Calculated properties

trigonal As2 B3 P2 Sb1 [P3m1], in the AlB3P2As2 lattice; rMS-RPBEl; density of states within about 0.2 eV of the Fermi energy: 0.326 states/eV per atom